DFT results

orthorhombic ZrMn₅Al (space group No. 62) | r²SCAN | quadrupole coupling size (Al): 3.44 MHz | highest NQR line (Al): 0.974 MHz
orthorhombic BaPt₃GeSb (space group No. 63) | r²SCAN | quadrupole coupling size (Ge): 40.9 MHz | highest NQR line (Ge): 6.54 MHz | field gradient Vzz (Sb): 19.1 ×10²¹ V/m² | field gradient's asymmetry (Sb): 0.45 | quadrupole coupling size (Sb): 251 MHz | highest NQR line (Sb): 72.7 MHz